Q: What does HSE06-D3(BJ)//r2SCAN+rVV10 give for the etch step (*O)3SiF + H2O(g) → (*O)2SiF(OH) + *OH (H2O breaking the Si-O back bond) on amorphous SiO2 with 4.1 × 10¹⁴ F atoms/cm² (central Si with r(Si–F) = 1.56 Å and r(Si–O) = 1.61, 1.62, 1.64 Å before reaction, scissile bond 1.62 Å, A_cell = 1.45 nm²) (remark: r2SCAN+rVV10 missed its lab check on barriers; one patch of a glass that a learned potential made; one site of one small amorphous model; the surface is metastable, as it has a lower form)?
A: The activation barrier relative to the adsorbed reactants is 1.22 eV, the barrier height relative to the separated reactants is 0.97 eV, the reverse barrier is 2.00 eV and the effective barrier (largest energy rise from an earlier to a later state along the pathway) is 1.22 eV.